Calculated properties

Compound; Space group; Functional; Result
Cs₂GeSe₄; C2/m; r2SCAN+rVV10; "field gradient Vzz (Ge) -8.40 ×10²¹ V/m²; field gradient's asymmetry (Ge) 0.31; quadrupole coupling size (Ge) 39.8 MHz; highest NQR line (Ge) 6.58 MHz"
hafnium diarsenide (HfAs₂); Pnma; r2SCAN; "field gradient Vzz (Hf) -6.13 ×10²¹ V/m²; field gradient's asymmetry (Hf) 0.34; quadrupole coupling size (Hf) 499 MHz; highest NQR line (Hf) 106 MHz"
InPdLa₂; P4/mmm; r2SCAN; "field gradient Vzz (La) -0.90 ×10²¹ V/m²; field gradient's asymmetry (La) 0.00; quadrupole coupling size (La) 4.46 MHz; highest NQR line (La) 0.956 MHz; field gradient Vzz (Pd) 1.24 ×10²¹ V/m²; field gradient's asymmetry (Pd) 0.00"
TlMnPuCl6; P-31c; r2SCAN+U; "field gradient Vzz (Tl) -2.25 ×10²¹ V/m²; field gradient's asymmetry (Tl) 0.25; field gradient Vzz (Mn) -0.186 ×10²¹ V/m²; field gradient's asymmetry (Mn) 0.81; quadrupole coupling size (Mn) 1.49 MHz; highest NQR line (Mn) 0.406 MHz"
ordered Ti₂In₀.₅Ga₂.₅; P4/m; r2SCAN; "field gradient Vzz (Ti) 2.62 ×10²¹ V/m²; field gradient's asymmetry (Ti) 0.74; quadrupole coupling size (Ti) 15.7 MHz; highest NQR line (Ti) 3.16 MHz; field gradient Vzz (In) -11.3 ×10²¹ V/m²; field gradient's asymmetry (In) 0.00"
sodium tetrafluoroaluminate (NaAlF₄); P2₁/c; r2SCAN; "field gradient Vzz (Na) 1.93 ×10²¹ V/m²; field gradient's asymmetry (Na) 0.65; quadrupole coupling size (Na) 4.84 MHz; highest NQR line (Na) 2.59 MHz; field gradient Vzz (Al) -3.10 ×10²¹ V/m²; field gradient's asymmetry (Al) 0.11"
BiAgSeF₂; Cmcm; r2SCAN; "field gradient Vzz (Ag) -22.2 ×10²¹ V/m²; field gradient's asymmetry (Ag) 0.00; field gradient Vzz (Bi) -39.1 ×10²¹ V/m²; field gradient's asymmetry (Bi) 0.97; quadrupole coupling size (Bi) 399 MHz; highest NQR line (Bi) 61.1 MHz"
Ti₅Si₃C; P6₃/mcm; r2SCAN; "field gradient Vzz (Si) -4.06 ×10²¹ V/m²; field gradient's asymmetry (Si) 0.93; field gradient Vzz (C) 0.29 ×10²¹ V/m²; field gradient's asymmetry (C) 0.00"
InNb₄SiC₂; P-6m2; r2SCAN; "field gradient Vzz (In) -20.7 ×10²¹ V/m²; field gradient's asymmetry (In) 0.00; quadrupole coupling size (In) 386 MHz; highest NQR line (In) 64.4 MHz; field gradient Vzz (Si) -5.17 ×10²¹ V/m²; field gradient's asymmetry (Si) 0.00"
Cs2CaMnBr6; P-3m1; r2SCAN+U+rVV10; "field gradient Vzz (Br) 9.44 ×10²¹ V/m²; field gradient's asymmetry (Br) 0.73; quadrupole coupling size (Br) 70.4 MHz; highest NQR line (Br) 38.2 MHz"
LaGeSbO₆; P312; r2SCAN; "field gradient Vzz (O) -7.71 ×10²¹ V/m²; field gradient's asymmetry (O) 0.82; quadrupole coupling size (O) 4.77 MHz; highest NQR line (O) 1.30 MHz"
Mn2FeRuN4; P1; r2SCAN; "field gradient Vzz (Fe) -4.16 ×10²¹ V/m²; field gradient's asymmetry (Fe) 0.50; field gradient Vzz (Ru) -4.04 ×10²¹ V/m²; field gradient's asymmetry (Ru) 0.56; quadrupole coupling size (Ru) 44.9 MHz; highest NQR line (Ru) 12.8 MHz"
AuAgHf₄N₂; Amm2; r2SCAN; "field gradient Vzz (Ag) 12.5 ×10²¹ V/m²; field gradient's asymmetry (Ag) 0.07"
Sr3PN; Pm-3m; r2SCAN+rVV10; "field gradient Vzz (Sr) -24.0 ×10²¹ V/m²; field gradient's asymmetry (Sr) 0.00; quadrupole coupling size (Sr) 177 MHz; highest NQR line (Sr) 29.5 MHz; field gradient Vzz (P) 0.00 ×10²¹ V/m²; field gradient Vzz (N) 0.00 ×10²¹ V/m²"
Cr₁₂Ga₂Mn₃Se₂₄; I-4m2; r2SCAN; "field gradient Vzz (Ga) -2.25 ×10²¹ V/m²; field gradient's asymmetry (Ga) 0.70; quadrupole coupling size (Ga) 9.31 MHz; highest NQR line (Ga) 5.02 MHz"
Tl₂NaAsI₆; R3; r2SCAN+rVV10; "field gradient Vzz (Na) 0.24 ×10²¹ V/m²; field gradient's asymmetry (Na) 0.00; quadrupole coupling size (Na) 0.599 MHz; highest NQR line (Na) 0.300 MHz; field gradient Vzz (As) -0.50 ×10²¹ V/m²; field gradient's asymmetry (As) 0.00"
La2Sc4Sn3O2; I4/mmm; r2SCAN; "field gradient Vzz (La) 1.51 ×10²¹ V/m²; field gradient's asymmetry (La) 0.00; quadrupole coupling size (La) 7.50 MHz; highest NQR line (La) 1.61 MHz; field gradient Vzz (Sc) -2.06 ×10²¹ V/m²; field gradient's asymmetry (Sc) 0.35"
ThTeS; Pnma; r2SCAN+rVV10; "field gradient Vzz (S) 1.78 ×10²¹ V/m²; field gradient's asymmetry (S) 0.00; quadrupole coupling size (S) 2.99 MHz; highest NQR line (S) 1.50 MHz"
Ga₆InMg; Pmm2; r2SCAN; "field gradient Vzz (Mg) 1.05 ×10²¹ V/m²; field gradient's asymmetry (Mg) 0.27; quadrupole coupling size (Mg) 5.06 MHz; highest NQR line (Mg) 1.50 MHz; field gradient Vzz (In) 5.35 ×10²¹ V/m²; field gradient's asymmetry (In) 0.04"
MnY₃S₆; Cmc2₁; r2SCAN; "field gradient Vzz (Mn) -7.14 ×10²¹ V/m²; field gradient's asymmetry (Mn) 0.75; quadrupole coupling size (Mn) 57.0 MHz; highest NQR line (Mn) 15.7 MHz"
CoNi₂Se₄; P-1; r2SCAN; "field gradient Vzz (Ni) -2.67 ×10²¹ V/m²; field gradient's asymmetry (Ni) 0.88; quadrupole coupling size (Ni) 10.5 MHz; highest NQR line (Ni) 5.87 MHz; field gradient Vzz (Co) -1.17 ×10²¹ V/m²; field gradient's asymmetry (Co) 0.89"
Mo₃Ca₂O₈; P6₃mc; r2SCAN+U; "field gradient Vzz (Mo) -7.63 ×10²¹ V/m²; field gradient's asymmetry (Mo) 0.92; quadrupole coupling size (Mo) 4.06 MHz; highest NQR line (Mo) 1.09 MHz"
Fe2As3S; Pm; r2SCAN; "field gradient Vzz (S) 5.35 ×10²¹ V/m²; field gradient's asymmetry (S) 0.56; quadrupole coupling size (S) 8.98 MHz; highest NQR line (S) 4.72 MHz"
BiZnK; P6₃/mmc; r2SCAN+rVV10; "field gradient Vzz (K) -0.37 ×10²¹ V/m²; field gradient's asymmetry (K) 0.00; quadrupole coupling size (K) 0.543 MHz; highest NQR line (K) 0.272 MHz; field gradient Vzz (Zn) 9.58 ×10²¹ V/m²; field gradient's asymmetry (Zn) 0.00"